First-principles data

According to r²SCAN, NiGa2S4 [C2, monoclinic] has a Ga NQCC (absolute value) of 2.47 MHz and a highest Ga NQR frequency of 1.38 MHz. At the r²SCAN+U+rVV10 level, FeSb2O3Br2 [P-1, triclinic] shows a highest spin moment in any atom-centred sphere of 3.41 μ_B. According to r²SCAN+U, Ba2Cr2Ti4O13 [C2/m, monoclinic] has a Cr NQCC (absolute value) of 3.02 MHz and a highest Cr NQR frequency of 1.60 MHz. According to HSE, BaSm2ZnO5 [Pnma] (remark: 4f levels left out) has a theoretical bandgap energy of 4.5 eV.